First-principles data

Q: What does r²SCAN + spin-orbit coupling give for CrVO4-type thallium(III) phosphate?
A: The Seebeck coefficient S (undoped, DOS scattering, 900 K) is -820 μV/K.

Task: estimate the r²SCAN + spin-orbit coupling result for tetragonal LaCuOTe (lanthanum copper oxytelluride) (space group P4/nmm).
Answer: Seebeck coefficient S (undoped, DOS scattering, 600 K) -366 μV/K and Seebeck coefficient S (undoped, DOS scattering, 900 K) -283 μV/K

Task: estimate the r²SCAN + spin-orbit coupling result for stannite Cu$_{2}$BeSnS$_{4}$ (remark: The undoped crystal's own electrons and holes change the coefficient by 10 μV/K or more up to 10¹⁹ per cm³ at 600 K and up to 10²⁰ at 900 K, and the second set's often at heavier doping and lower temperature too. Those values, of which some even have their sign reversed, hang on the gap, and on giving electrons and holes the same relaxation time. r2SCAN usually makes a gap too narrow. HSE06 gives these bands a gap of 1.16 eV).
Answer: Seebeck coefficient S (undoped, DOS scattering, 300 K) -555 μV/K, Seebeck coefficient S (undoped, DOS scattering, 600 K) -277 μV/K and Seebeck coefficient S (undoped, DOS scattering, 900 K) -188 μV/K

Q: What does HSE06 + spin-orbit coupling give for β-MgAgSb (space group P4/nmm)?
A: The Seebeck coefficient S (undoped, DOS scattering, 300 K) is 3 μV/K, the Seebeck coefficient S (undoped, DOS scattering, 600 K) is 3 μV/K and the Seebeck coefficient S (undoped, DOS scattering, 900 K) is -3 μV/K.

Q: What does r²SCAN + spin-orbit coupling give for orthorhombic SrCaZnSb$_{2}$ (space group Cmc2$_{1}$) (remark: The undoped crystal's own electrons and holes change the coefficient by 10 μV/K or more up to 10¹⁹ per cm³ at 600 K and up to 10¹⁹ at 900 K, and the second set's often at heavier doping and lower temperature too. Those values, of which some even have their sign reversed, hang on the gap, and on giving electrons and holes the same relaxation time. r2SCAN usually makes a gap too narrow. HSE06 gives these bands a gap of 0.42 eV)?
A: The Seebeck coefficient S (undoped, DOS scattering, 300 K) is 61 μV/K, the Seebeck coefficient S (undoped, DOS scattering, 600 K) is -11 μV/K and the Seebeck coefficient S (undoped, DOS scattering, 900 K) is -38 μV/K.

Q: What does r²SCAN + spin-orbit coupling give for orthorhombic GeTeSe (space group Immm) (remark: The undoped crystal's own electrons and holes change the coefficient by 10 μV/K or more up to 10²¹ per cm³ at 300 K, up to 10²¹ at 600 K and up to 10²¹ at 900 K, and the second set's often at heavier doping and lower temperature too. Those values hang on the overlap, and on giving electrons and holes the same relaxation time. r2SCAN can close a real gap)?
A: The Seebeck coefficient S (undoped, DOS scattering, 300 K) is 8 μV/K, the Seebeck coefficient S (undoped, DOS scattering, 600 K) is 22 μV/K and the Seebeck coefficient S (undoped, DOS scattering, 900 K) is 26 μV/K.

Q: What does r²SCAN + spin-orbit coupling give for CoSb2-type iridium pernitride (remark: The undoped crystal's own electrons and holes change the coefficient by 10 μV/K or more up to 10¹⁹ per cm³ at 600 K and up to 10²⁰ at 900 K, and the second set's often at heavier doping and lower temperature too. Those values hang on the gap, and on giving electrons and holes the same relaxation time. r2SCAN usually makes a gap too narrow. HSE06 gives these bands a gap of 1.10 eV)?
A: The Seebeck coefficient S (undoped, DOS scattering, 300 K) is 742 μV/K, the Seebeck coefficient S (undoped, DOS scattering, 600 K) is 373 μV/K and the Seebeck coefficient S (undoped, DOS scattering, 900 K) is 257 μV/K.

Task: estimate the HSE06 result for hexagonal SmAuSn (space group P6$_{3}$mc).
Answer: Seebeck coefficient S (undoped, DOS scattering, 300 K) 110 μV/K, Seebeck coefficient S (undoped, DOS scattering, 600 K) 97 μV/K and Seebeck coefficient S (undoped, DOS scattering, 900 K) 71 μV/K

Task: estimate the HSE06 + spin-orbit coupling result for tetragonal Cu$_{4}$CdZnSn$_{2}$S$_{8}$ (space group P$\bar{4}$2m).
Answer: Seebeck coefficient S (undoped, DOS scattering, 600 K) -928 μV/K and Seebeck coefficient S (undoped, DOS scattering, 900 K) -609 μV/K

Q: What does HSE06 + spin-orbit coupling give for ZnSiAsP (space group I212121)?
A: The Seebeck coefficient S (undoped, DOS scattering, 900 K) is -292 μV/K.

Q: What does r²SCAN + spin-orbit coupling give for triclinic PtSi$_{3}$P$_{2}$ (space group P1) (remark: The undoped crystal's own electrons and holes change the coefficient by 10 μV/K or more up to 10¹⁹ per cm³ at 900 K, and the second set's often at heavier doping and lower temperature too. Those values hang on the gap, and on giving electrons and holes the same relaxation time. r2SCAN usually makes a gap too narrow. HSE06 gives these bands a gap of 1.00 eV)?
A: The Seebeck coefficient S (undoped, DOS scattering, 600 K) is -428 μV/K and the Seebeck coefficient S (undoped, DOS scattering, 900 K) is -323 μV/K.

Q: What does r²SCAN + spin-orbit coupling give for rhombohedral HgIn$_{4}$P$_{4}$S (space group R3m) (remark: The undoped crystal's own electrons and holes change the coefficient by 10 μV/K or more up to 10¹⁸ per cm³ at 900 K, and the second set's often at heavier doping and lower temperature too. Those values hang on the gap, and on giving electrons and holes the same relaxation time. r2SCAN usually makes a gap too narrow. HSE06 gives these bands a gap of 1.16 eV)?
A: The Seebeck coefficient S (undoped, DOS scattering, 600 K) is -627 μV/K and the Seebeck coefficient S (undoped, DOS scattering, 900 K) is -408 μV/K.